Simulation summary

At the DFT-r2SCAN level, orthorhombic rubidium stannate (Cmcm, No. 63) shows an average volume per atom of 19.1 A^3/atom.